Computed values

formula, space group, case, theory, remark, result
Si32P4O74 supercell representing PSG with Si/P = 8, -, "one NH3 molecule, guest in the ring of 11 Si, 1 P and 12 O forming one cell's bottleneck, centered 1.79 Å from the nearest atom of the guest-free glass, with a closest N–Si contact of 1.94 Å", r2SCAN on r2SCAN+rVV10 geometries, not checked against measurements; the glass is a bond-switching model, "permeation energy barrier ΔE_perm (top of the easiest pathway through the glass, with the free gas as zero) 0.32 eV; activation energy for diffusion, from the most stable site to the top of the easiest path through the glass 0.78 eV"
"HCl* + * → Cl* + H* on Si-terminated NbSi2(10-12), with * a surface site", -, -, harmonic transition-state theory on r2SCAN+rVV10//rev-vdW-DF2, the same calculation in rev-vdW-DF2 missed its lab check on barriers; the saddle has no imaginary mode on a rigid slab; the saddle is mainly another motion than the bond's breaking, "log10 of the rate constant of the forward reaction in s⁻¹ at 200 °C 11.8; log10 of the rate constant of the forward reaction in s⁻¹ at 300 °C 11.7; log10 of the rate constant of the forward reaction in s⁻¹ at 400 °C 11.7; common logarithm of the rate constant of the back reaction in s⁻¹ per site, at 300 °C and unit coverages -2.8; log10 of the reaction probability per incident gas molecule at 300 °C -0.6"
amorphous In-Ga-Zn oxide (In:Ga:Zn = 3:1:1), -, "Ga atom (bonded to 4 O; to 5 O without the defect; 2.96 Å from the defect) at interstitial H (charge +1; as a hydroxyl; nearest metals Ga at 2.4 Å, Zn at 2.7 Å, Zn at 2.8 Å, Zn at 2.9 Å and Ga at 3.0 Å)", r²SCAN, such values missed their lab check; a learned potential made the glass, NQCC C_Q for Ga-71 25.1 MHz; ηQ 0.69
amorphous phase of InGaZnO4 (3 K/ps quench), -, "In atom (neighbours O at 2.06, 2.06, 2.15, 2.20 and 2.26 Å; nearest metal Ga at 3.17 Å; 2.33 Å from the defect) at an O vacancy (charge +2; the missing O was bonded to 3 In; nearest metals In at 1.9 Å, In at 2.3 Å, In at 2.3 Å, Ga at 3.0 Å and Ga at 3.5 Å)", LAK ΔSCF on r2SCAN geometries, "not checked against measurements; a learned potential made the glass; without the cell's charged background, about 0.2 eV higher per unit of positive charge", In 3d core-level binding energy shift relative to the In average in the defect-free film 0.10 eV
Cl-covered Ge(001)-2×1, -, "reaction SiCl2(g) + Cl* → SiCl3* (insertion in a surface bond) at a surface Sn atom next to Ge, 2.56 nm² cell", r2SCAN+rVV10, -, length of the newly formed Si-Sn bond in the product 2.60 Å; length of the newly formed Si-Cl bond in the product 2.02 Å
AlCl3(PH3) → AlCl2(PH3) + Cl (gas phase), -, -, B2GP-PLYP-D3(BJ)//ωB97X-D3(BJ), not checked against measurements, bond dissociation energy at 0 K 5.17 eV
"2L α-In2Se3 (AcBbA/BcCaB, tetrahedral sides inward)", -, "anion positions in capital letters, lowest atomic plane first", rev-vdW-DF2, "not checked against measurements; a layer's own planes slip at some shifts, so it may keep its form only by symmetry", VBM energy with the top-side vacuum level set to zero -6.474 eV; CBM energy referenced to the top-surface vacuum level -6.019 eV
the reaction Ir(cyclo[C(CHCH3)CHCHCHCH])(cod)* → Ir(cod)* + cyclo[C(CHCH3)CHCHCHCH]* on Ir(111), -, "cod: 1,5-cyclooctadiene", harmonic transition-state theory on optB88-vdW//rev-vdW-DF2, the same calculation in rev-vdW-DF2 missed its lab check on barriers, "log10 of the rate constant of the forward reaction in s⁻¹ at 200 °C 10.2; log10 of the rate constant of the forward reaction in s⁻¹ at 300 °C 10.8; log10 of the rate constant of the forward reaction in s⁻¹ at 400 °C 11.2; common logarithm of the rate constant of the back reaction in s⁻¹ per site, at 300 °C and unit coverages 5.3"
Cu4 cluster adsorbed on clean MgO(100), -, "most stable configuration found, no reaction with the surface", GGA-PBEsol, the same calculation in r2SCAN+rVV10 missed its lab check, per-atom dissociation energy of the supported cluster into isolated adatoms 1.16 eV; ΔE for detaching one adatom to infinite separation on the surface 1.84 eV; E_form per atom (vs. bulk metal) 1.69 eV; energy released per atom on forming the adsorbed cluster from free gas-phase atoms (positive if exothermic) 2.39 eV; dissociation energy into adsorbed 2-atom and 2-atom clusters 1.41 eV
an intermediate of the gas-phase ligand exchange Rh(CH2CHCH2)(CO)2 + AlH3 → RhH(CO)2 + AlH2(CH2CHCH2), -, "singlet, with both the old and the new bonds", ωB97X-D3(BJ), -, d(Al–C) for the bond formed by the reaction 2.03 Å; Mayer bond order of the new Al–C bond made by the reaction 0.89
a-SiO2 (4.1 OH/nm²), -, "reaction O-H* + MoO2Cl2 → O-MoO2Cl* + HCl at a full inhibitor layer of butylphosphonic acid (bound by BuPO3H2 + OH* → PC4H10O3* + H2O; 3.4 per nm²), slab cell with a surface area of 1.45 nm²", r2SCAN+rVV10, an unconfirmed saddle; one patch of a glass that a learned potential made; the slab has a lower form, "dTS(H–Cl), reacting atoms 1.41 Å; dTS(Mo–O), reacting atoms 2.24 Å; dTS(O–H), reacting atoms 1.48 Å; dTS(Mo–Cl), reacting atoms 2.63 Å"
pristine cobalt (0001) substrate, -, "surface Co atom (bonded to 9 Co, and to 2 C of the adsorbate; 0.1 Å above the adsorbate-free surface's top heavy atom) beside the adsorbed product of the step aniline → NHPh* + H* (aniline dissociates at a bond to H), adsorbate coverage of 1.19 per nm²", r2SCAN ΔSCF on r2SCAN+rVV10 geometries, "its lab check passed, but had no case like this; the product may have lower forms; about the mean of a spin-split line", Co 2p3/2 BE shift from the substrate signal -0.04 eV; initial-state Co 2p3/2 chemical shift referenced to the substrate signal -0.10 eV; Co 2p3/2 final-state shift vs. the substrate line 0.06 eV
elementary step Al(CH3)2F* + * → Al(CH3)F* + CH3* on Al-terminated Al3Ta(110), -, -, rev-vdW-DF2, this method missed its lab check; the saddle has no imaginary mode on a rigid slab, forward activation barrier from the adsorbed reactant 0.47 eV; apparent activation energy relative to the gas-phase reactant -1.08 eV
the reaction Hf(N(CH3)2)(NH)* → Hf(HN(CH3)2)N* on Hf/N-terminated HfN(100), -, -, RPBE//rev-vdW-DF2, this method puts whole depositions too far uphill; the program warned about an electronic state, "reaction energy relative to isolated adsorbed species, without coadsorbate interactions 0.94 eV"
gaseous PtF5⁺, -, cation of: platinum pentafluoride, ωB97M-V//ωB97X-D3(BJ), -, ground state multiplicity M 3
Mo(111) with adsorbed CH4, -, -, detailed balance with unit sticking on r2SCAN+rVV10//rev-vdW-DF2, the same calculation in rev-vdW-DF2 missed its lab check on binding energies, log10 k_des (s⁻¹) at 200 °C 10.4; log10 k_des (s⁻¹) at 300 °C 10.7; log10 k_des (s⁻¹) at 400 °C 10.9
AlNi, "Pm-3m, No. 221", Ni self-interstitial (Ni_i), PBEsol + defect scattering theory, not checked against measurements; a host atom left its site as it relaxed, residual resistivity per atomic percent in the dilute limit 9.63 μΩ cm per at.%
clean rhodium (111) surface, -, "reaction Cu(acac)2 → Cu(acac)* + acac* (dissociative adsorption), lateral cell area of 0.99 nm²", r2SCAN+rVV10, not checked against measurements; r2SCAN+rVV10's magnetism here may be an artefact, "overall reaction energy, from the separated reactants to the product -3.41 eV"
Hf0.5Zr0.5O2:Ti (6.25 cat%) in the monoclinic P21/c phase, -, "relaxed lattice parameters and positions (zero stress), one Hf15Zr15Ti2O64 SQS, no configurational averaging", r2SCAN+rVV10, not checked against measurements, shortest lattice parameter of the pseudocubic cell 5.091 Å; intermediate pseudo-cubic cell parameter 5.188 Å; largest pseudocubic lattice parameter 5.266 Å
"wurtzite AlN alloyed with Be and Si at 16.7% and 16.7% of the cation sites, respectively", -, "relaxed lattice parameters and positions (zero stress), one Al32Be8Si8N48 SQS, no configurational averaging", r2SCAN+rVV10, -, open-circuit longitudinal sound velocity along the c axis 11.20 km s⁻¹
Si3Ge (P-4m2) with B on 0.694% of the Si sites (2.5×10²⁰ cm⁻³), -, "ordered alloy, periodic array of neutral dopants, site beside 4 Si, at the undoped r2SCAN lattice, site symmetry -42m, no spin-orbit coupling", r²SCAN, "not checked against measurements; another form is close in energy, and other methods may prefer it", penetration of the Fermi level into the valence band of the impurity-free host with as many holes in a uniform negative background 0.147 eV
SiMe3(OMe) adsorbed on bare Cu(111), -, "coverage 1.14 per nm², intact", r2SCAN+rVV10, this method missed its lab check, "electronic adsorption energy ΔE_ads, exothermic negative -0.68 eV"
"a single W adatom on Si(100)-(2×1), with one NH2 and one H on each dimer, and every NH2 on the same side of the row", -, including any reaction with the surface, rev-vdW-DF2, "the same calculation in r2SCAN+rVV10 missed its lab check; an atom lies within the surface; it reacts with the surface, and a lower structure may well be missing", binding energy relative to the free atom (positive = bound) 4.90 eV
the product complex of the gas-phase ligand exchange Al(C2H5)3 + SiH2Cl2 → Al(C2H5)2Cl + SiH2ClCH2CH3, -, singlet, PBE0-D3(BJ)//ωB97X-D3(BJ), not checked against measurements, ΔH(298 K) relative to separated reactants -140.6 kJ mol⁻¹
amorphous-state GaF3, -, "reaction Ga* + F* + Sn(acac)2(g) → Ga(acac)* + SnF(acac)(g) at a top Ga atom (originally bonded to 5 F), A = 1.39 nm² per surface cell", HSE06-D3(BJ)//r2SCAN+rVV10, not checked against measurements; one site of one small amorphous model, ΔE of ligand uptake -1.18 eV
Cl-modified W(110) (3.5 Cl nm⁻² added to the bare surface), -, "recoil ejection of Cl from the surface, outermost Cl atom with 3 Cl-W bonds to the surface, 4.479 eV recoil along the outward surface normal, 0.85 nm² cell, 0 K, single trajectory", r2SCAN molecular dynamics, -, atomic-sphere magnetic moment of the Cl at t = 10.5 fs 0.00 Bohr magnetons; atomic-sphere magnetic moment of the Cl at t = 23.09 fs 0.00 Bohr magnetons; atomic-sphere magnetic moment of the Cl at t = 38.09 fs 0.00 Bohr magnetons; atomic-sphere magnetic moment of the Cl at t = 53.08 fs 0.00 Bohr magnetons; atomic-sphere magnetic moment of the Cl at t = 74.73 fs 0.00 Bohr magnetons; atomic-sphere magnetic moment of the Cl at t = 100.21 fs 0.34 Bohr magnetons
the gas-phase reaction Cu(acac)(vtms) → Cu(acac) + SiMe3(vinyl), -, "acac: acetylacetonato, vtms: vinyltrimethylsilane", ωB97M-V//PBE0-D3(BJ), this method missed its lab check, bond dissociation enthalpy at 298 K 159.9 kJ mol⁻¹; reaction free energy at 298 K and 1 bar 105 kJ mol⁻¹; reaction free energy at 500 K and 1 bar 65 kJ mol⁻¹; reaction free energy at 700 K and 1 bar 26 kJ mol⁻¹
one Au atom on a free-standing 1H-WSe2 sheet with an O impurity on one Se site of the upper surface, -, "adsorption minimum, atom coming from beneath the sheet", r2SCAN+rVV10, this method missed its lab check, height relative to the layer mid-plane (negative below) -3.96 Å
gaseous WCp2, -, -, ωB97M-V//ωB97X-D3(BJ), -, multiplicity of the most stable spin state 3
clean (0001) surface of ruthenium, -, "reaction [C2H3O2]* + Ru(cymene)(chd) → [C2H3O2]Ru(cymene)* + chd (Ru(cymene)(chd) = (1,3-cyclohexadiene)(p-cymene)ruthenium) at a full inhibitor layer of acetic acid (bound by AcOH → C2H3O2* + ½ H2; 7.6 per nm²), slab cell with a surface area of 1.57 nm²", r2SCAN+rVV10, not checked against measurements; a spectator ligand has slipped on or left its metal, reaction energy from the separated reactants to the separated products 2.96 eV
wurtzite BeO, "P63mc, No. 186", "H incorporated on the O sublattice (HO), in the q = +1 charge state", HSE, -, d(H–Be) for the 3 closest Be atoms 1.76 Å; H–Be stretching force constant for the 3 nearest Be neighbors -0.9 eV/Å²; d(H–Be) for the 4th nearest Be atom 1.92 Å; spring constant along the line from hydrogen to the 4th closest beryllium atom -1.5 eV/Å²
"dimerized Ge(100) slab (2×1 reconstruction, one terminal H per dimer atom)", -, "band of the bend of GeH bonded to three Ge (6 modes per cell) at the reacting site after the step Ge-H* + Hf(NMe2)4 → Ge-Hf(NMe2)3* + HNMe2, A_cell = 1.3 nm²", rev-vdW-DF2, the product may have lower forms, intensity-weighted average harmonic wavenumber 522 cm^-1